DFT results

harmonic transition-state theory on r²SCAN+rVV10//rev-vdW-DF2 predicts that the loss of one F atom from adsorbed RuF₅ to the Ru(0001) surface, leaving RuF₄* and F* (remark: the same calculation in rev-vdW-DF2 missed its lab check on barriers) has a log10 k_fwd (s⁻¹) at 200 °C of 9.1, a log10 k_fwd (s⁻¹) at 300 °C of 9.9, a log10 k_fwd (s⁻¹) at 400 °C of 10.4, a lg(k_rev/s⁻¹) at 300 °C, site-normalised, unit coverages of 5.5 and a log10 of the reactive sticking probability at 300 °C of 0.0. r²SCAN on r²SCAN+rVV10 geometries predicts that (Al_Zr, V_O) defect pair at the 180° domain wall parallel to (100) in the polar orthorhombic Pca2₁ phase of ZrO₂ (no sign change of the tetragonal order parameter at the wall, polar sheets in register, charge +1 defect at (x, y, z) = (0, 0, 0) and (0.25, -0.25, 0.25) of the nonpolar parent cell, 3-fold O site, one such defect every 51 Å² of wall) (remark: not checked against measurements; the defect partly reverses its neighbours; the wall slides freely from some places; the fixed cell favours places midway through a step; uncorrected for its images' field, which can attract the wall) has a binding energy of the defect to the domain wall, positive for attraction of 0.171 eV. optB88-vdW//rev-vdW-DF2 gives the reaction CH3CHCH2* → CH2CHCH2* + H* on Al-terminated θ-CuAl2(001) (remark: not checked against measurements) a ΔEr (each adsorbed species calculated separately) of 0.16 eV. TASK on r²SCAN+rVV10 geometries gives (001)-oriented polar orthorhombic Hf₀.₅Zr₀.₅O₂ (space group Pca2_1) between short-circuited (110)-oriented molybdenum electrodes (8 cation planes thick, ordered alloy, bcc Mo strained to fit the film, abrupt single-domain model, polarization counted from cubic fluorite, with 1/2 O removed and 1/2 F added for each outermost cation at its top interface, polarized toward the top interface) (remark: the same calculation in HSE06 missed its lab check) an EC − EF at the interface that the polarisation points away from of 1.97 eV, an electron barrier Φe at the interface with positive bound polarization charge of 1.86 eV, a depth of the valence-band maximum below the electrode Fermi level (P away from the interface) of 3.36 eV and a hole SBH at the interface on the head side of the polarization vector of 3.48 eV. r²SCAN gives Al_W at the unstable stacking fault along the 1/2[11̄1] slip path on (110) in W (tungsten) [No. 229] a net atomic charge of Al from Bader analysis, site nearest the fault plane of 1.58 e, a shortest interatomic distance from Al at the site adjacent to the fault plane (closest site) of 2.723 Å, a Bader charge of Al far from the fault of 1.59 e, a shortest bond length of Al in the bulk-like region away from the fault of 2.768 Å and a V_rel (far from the fault) of -1.4 Å3. r²SCAN predicts that an In atom (bonded to 6 O; 2.93 Å from the defect) at an O vacancy holding one H (charge -1; as H on metal; the missing O was bonded to 1 In and 2 Ga; nearest metals Ga at 1.5 Å, Zn at 1.6 Å, Zn at 2.3 Å, Ga at 2.5 Å and Ga at 3.0 Å) in amorphous InGaZnO₄ (remark: such values missed their lab check, which had only other elements; a learned potential made the glass; metals trap two of the electrons, and in HSE06 such forms are almost never as stable as charge +1; the sign means little, as η is near 1) has a nuclear quadrupole interaction constant C_Q(¹¹⁵In) of 150 MHz and a ηQ of 0.92. RPBE-D3//r²SCAN+rVV10 gives AlCl3 adsorbed on fluorinated MgO(111), with 13.1 bridging F per nm² (adsorbed as the whole molecule, 1.09 per square nanometre) (remark: not checked against measurements; counts from the monomer, though the vapour can be largely dimers) an energy of adsorption, negative when adsorption is favorable of -0.57 eV. r²SCAN+SOC gives rocksalt yttrium antimonide [No. 225] (relaxed using the r2SCAN functional) (remark: without dispersion, so weakly bound layers or chains may lie too far apart) a ρ₀λ figure of merit in the constant-mean-free-path approximation of 76.7 ×10⁻¹⁶ Ω m². PBEsol gives a Liᵢ center in 4H-silicon carbide (4H structure, net charge +1) an interatomic separation r(Li-C) for the 4 C atoms closest to Li of 1.89 Å, a Li–C bond-stretching stiffness for each of the 4 C atoms closest to Li of 5.0 eV/Å², an interatomic separation r(Li-Si) for the 6 Si atoms closest to Li of 2.26 Å and a Li–Si bond-stretching stiffness for each of the 6 Si atoms closest to Li of 4.7 eV/Å². r²SCAN+rVV10 predicts that the band of the Si-H stretch of SiH bonded to three Si (2 modes per cell) at the reacting site after the step SbH3(g) → SbH2* + H* (at two bonded surface atoms (bare Si and bare Si)) on otherwise H-terminated Si(110) (1.3 nm² supercell) (remark: the product may have lower forms) has a harmonic band position averaged over modes with intensities as weights of 2143 cm⁻¹, a ν_anh (Morse estimate) of 2063 cm⁻¹ and a harmonic frequency with H replaced by D of 1541 cm⁻¹. PBE0-D3(BJ)//ωB97X-D3(BJ) predicts that the gas-phase dissociative electron attachment e⁻ + MeOH → CH2OH⁻ + H (parent molecule: methanol) (remark: not checked against measurements) has an Eth (thermochemical, 0 K) of 4.31 eV. one-shot HSE06 on r²SCAN+rVV10 orbitals and geometries gives a substrate-free ultrathin film of anatase-type TiO₂ (parent space group I41/amd, (100) orientation, 8 cation layers) (2×1 slab, coverage of 2 NH₃ per 72 Å² on each face) (remark: not checked against measurements; sensitive to the arrangement of H; the k-mesh can miss a band edge) an ionization energy averaged over both surfaces of 6.91 eV. r²SCAN predicts that an In atom (bonded to 5 O; 3.29 Å from the defect) at interstitial H (charge -1; as a hydroxyl; nearest metals Zn at 2.3 Å, Zn at 2.3 Å, Ga at 2.5 Å, Ga at 2.8 Å and In at 3.0 Å) in amorphous In-Ga-Zn oxide (In:Ga:Zn = 1:1:2) (remark: not checked against measurements; a learned potential made the glass; metals trap two of the electrons, and in HSE06 such forms are almost never as stable as charge +1; without the cell's charged background, about 0.2 eV higher per unit of positive charge; with the core hole its sign may differ) has an initial-state In 1s core-level binding energy shift relative to the In average in the defect-free film of 0.14 eV and an In 1s binding energy shift in the initial-state approximation, relative to the same atom without the defect of -0.13 eV. ωB97X-D3(BJ) predicts that gaseous Hf(OOSi(OSiH3)3)Cl3 has a magnitude of the dipole moment of 5.13 D. optB88-vdW//rev-vdW-DF2 gives MoO₂Cl₂* on Si-precovered Mo(110), 10.7 Si nm⁻² (1.12 nm² surface supercell) (remark: the same calculation in rev-vdW-DF2 missed its lab check on clean surfaces; an adsorbed state may be short-lived; it may split as it lands) an adsorption energy difference from the bare surface (positive if weaker) of 2.79 eV. r²SCAN gives cleavage on the (10-11) plane of SiO2 [P3121] (α-quartz structure, a corrugated cut whose sides interlock by 0.76 Å, with O outermost on both sides) (remark: the electronic state may change as the cut opens; this cut was chosen for its relaxed work, and a flat one may break fewer bonds; the indices depend on the axes' setting, which may be turned 180° about c from the usual one) a largest magnetic moment on any atom after rigid separation by 1.9 Å of 0.36 μB, a largest magnetic moment on any atom after rigid separation by 2.6 Å of 0.48 μB, a largest magnetic moment on any atom after rigid separation by 3.6 Å of 0.42 μB and a largest site magnetic moment with the two halves moved rigidly far apart of 0.53 μB.